DFT results

Hf2NiW (space group P4/mmm) by LAK -> density of states within about 0.2 eV of the Fermi energy 0.771 states/eV per atom, average electron speed at the Fermi level 4.447 10⁵ m/s
AgAu4Ba2Cd2Zn (space group C222) by vdW-DF-C09 (remark: doubtful) -> E_mix (ref. BaCdAu2Ag and BaCdAu2Zn, both I-4m2) -10.88 meV atom⁻¹
B7Bi3P2Sb2 (space group R3m) by DFT-r2SCAN (remark: without LO-TO splitting) -> highest optical phonon frequency at Γ 746 cm^-1
sodium peroxide (space group P6_3/mmc), at p = 3 GPa by DFT-HSE06 -> calculated Eg (direct) 4.096 eV
C3HfTa2V3 (space group P3m1) by DFT-r2SCAN -> mean atomic volume 12.7 Å3/atom
Cl2Cs2I2Sn (space group I4/mmm), (100) plane strained biaxially by +0.8% by HISS+SOC -> mean atomic volume 43.7 Å3/atom
Cs2GeHgSe4 (space group I-42m) by DFT-r2SCAN -> calculated band gap 1.97 eV
C2CrN4Nb4V (space group Cm) by r2SCAN-L -> calculated band gap 0.00 eV
MgNiTh2N4 (space group Pmm2) by SCAN (remark: doubtful: it includes the strain energy of another functional's geometry) -> ΔHf -1.12 eV atom⁻¹
RbKLi2Se2 (space group P4mm), +1.5% biaxial strain in the (110) plane by MS1 -> mean atomic volume 26.6 Å3/atom
VWP2 (space group P-3m1) by DFT-r2SCAN -> in-plane ρ0 × λ (⊥ c) 17.11 10⁻¹⁶ Ω m², ρλ along the c-axis 9.117 10⁻¹⁶ Ω m²
2H-vanadium disulfide by r2SCAN-L -> calculated band gap 0.00 eV
Al3As2BiGaSb (space group Cm) by WC -> mean atomic volume 27.0 Å3/atom
AgCl5Li4 (space group R3m) by evGW0@r2SCAN -> calculated Eg (direct) 5.508 eV
ordered CsRb0.5K0.5S (space group P-4m2) by DFT-r2SCAN -> highest Gamma-point phonon wavenumber of the calculated cell 178.7 cm^-1, E_mix (ref. Rb3KS2 and Cs3KS2, both P-4m2) 11.13 meV atom⁻¹
NNbO2Sr (space group Ima2) by DFT-r2SCAN (remark: without LO-TO splitting) -> highest optical phonon frequency at Γ 960 cm^-1
Ag2GeHgSTe3 (space group Cm) by DFT-PBEsol -> highest Gamma-point phonon wavenumber of the calculated cell 329.7 cm^-1, E_mix (ref. Ag2HgGeS4 and Ag2HgGeTe4, both I-42m) 10.72 meV atom⁻¹
Ga2Zr (space group P6/mmm) by MACE-MPA-0 (machine-learned potential) -> lowest zone-center optical phonon frequency (negative if imaginary) -28.49 cm^-1
Ag2InGaS4 (space group I-42m) by DFT (LDA) -> mean atomic volume 21.8 Å3/atom
BaPbTe2 (space group R-3m) by DFT-r2SCAN -> mass density 6.315 g/cm3, average nearest-neighbor distance ⟨dNN⟩ 3.365 angstrom, cell length a 4.813 angstrom, c lattice constant 23.59 angstrom, average distance from the Ba site to its 6 nearest neighbors 3.486 angstrom
Cl2K4O (space group I4/mmm) by N12 -> isotropic shear modulus μ (Hill approximation) 10.31 GPa, Hill-averaged Young's modulus 25.67 GPa, elastic stiffness c11 38.94 GPa, elastic stiffness c12 4.27 GPa, elastic stiffness c13 7.98 GPa
ruthenium aluminide (space group P2/m) by r2SCAN+rVV10 -> density of states within about 0.4 eV of the Fermi energy 0.740 states/eV per atom
SnSe2 (space group I-42d) by AFQMC -> cohesion energy 3.256 eV atom⁻¹ [expt.: SnSe2 (P-3m1): cohesive energy 3.03 eV per atom (heats of formation)]
CsBiN (space group C2/m), +2% biaxial strain in the (010) plane by DFT-r2SCAN -> cell length a 9.657 angstrom, lattice parameter b 5.407 angstrom, c lattice constant 9.337 angstrom, mass density 5.069 g/cm3, average nearest-neighbor distance ⟨dNN⟩ 2.556 angstrom, d_min(Cs–first shell) 3.375 angstrom